Computed values

DFT (LDA) predicts that a neutral C-on-Si antisite (site 3 of 3) in V2Si3C5 (P3m1) (40-atom cell) (remark: doubtful) has a net spin moment of the cell of 0.000 μB.
DFT (PBE) predicts that a neutral Ga vacancy in Ga2AlPAs2 (I-4m2) (under +2% of biaxial strain in the (001) plane (on the ordered crystal's own axes), 30-atom cell) has a net spin moment of the cell of 0.975 μB and a largest spin moment on one atom of 0.096 μB.
DFT (PBE) predicts that a neutral Cl vacancy in trigonal Cs<sub>2</sub>AgCrCl<sub>6</sub> (No. 164) (simulation box of 30 atoms) has a net spin moment of the cell of 10 μB and a largest spin moment on one atom of 3.576 μB.
mBJ gives N substituting for O in stishovite (SiO2) (P42/mnm) (12.5% N) a net spin moment of the cell of 1 μB and a largest spin moment on one atom of 0.652 μB.